DFT results

[rev-vdW-DF2] amorphous SiO2 surface with 4.1 OH groups per nm², band of the rock of CH3 bonded to N (the higher in wavenumber of 2 such; 3 modes per cell) at the reacting site before the step O-H* + O-Hf(NEtMe)3* → (O)2Hf(NEtMe)2* + HNEtMe (earlier: Hf(NEtMe)4 binds at O-H and loses NEtMe as HNEtMe), 1.5 nm² cell (remark: such values missed their lab check in r2SCAN+rVV10; one small patch, and a learned potential made the glass): ω_harm (intensity-weighted mean) = 1204 cm⁻¹
[rev-vdW-DF2] otherwise H-covered Si(001)-2×1, band of the umbrella of GeH3 bonded to Ge (one mode per cell) at the reacting site before the step GeH3* → GeH* + H2(g) (at the two atoms of one dimer (Ge-GeH3 and Ge-H)), 2.4 nm² cell: ω_harm = 739 cm⁻¹